{"formula": "Ba₂CaAu₃Sn₄", "sg": "No. 115", "case": "neutral O at an interstitial site, cell size N_atoms = 30", "xc": "HSEsol", "density of states within about 0.4 eV of the Fermi level [states/eV per atom]": 0.373}
{"formula": "YCuMnGe₂", "sg": "No. 119", "xc": "r2SCAN+rVV10", "density of states within about 0.4 eV of the Fermi level [states/eV per atom]": 0.376, "spin polarisation near the Fermi level [%]": -33.74, "largest spin moment on one atom [μB]": 3.646}
{"formula": "Mg₄Hf₄Cu₃AgIn₄", "sg": "No. 215", "xc": "BEEF-vdW", "remark": "doubtful", "density of states within about 0.4 eV of the Fermi level [states/eV per atom]": 0.447}
{"formula": "ordered Ta₀.₂₅Nb₀.₇₅W", "sg": "No. 47", "case": "Mo substitutional on W (next to 8 Nb), x_Mo = 6.25%", "xc": "r2SCAN meta-GGA", "density of states within about 0.4 eV of the Fermi level [states/eV per atom]": 0.745}
{"formula": "NiAs-type ScTe", "sg": "No. 194", "case": "Cd substitutional on Sc, sublattice concentration 1/24", "xc": "OFR2", "density of states within about 0.4 eV of the Fermi level [states/eV per atom]": 0.759}
{"formula": "Y₂Ge", "sg": "No. 157", "case": "neutral Y vacancy (12-fold site), cell size N_atoms = 27", "xc": "r2SCAN+SOC", "density of states within about 0.4 eV of the Fermi level [states/eV per atom]": 1.005}
{"formula": "CsCl-type CoFe", "experiment": "ordered moment 3 μB (CuZn type, for Fe, ordered state)", "xc": "DFT (PBEsol)", "density of states within about 0.4 eV of the Fermi level [states/eV per atom]": 0.863, "spin polarisation near the Fermi level [%]": -63.23, "largest spin moment on one atom [μB]": 2.772}
{"formula": "A15 Mo3Al", "sg": "Pm-3n", "case": "Re substituting for Mo, 1 in 24", "xc": "HSE06 hybrid DFT", "density of states within about 0.4 eV of the Fermi level [states/eV per atom]": 0.380}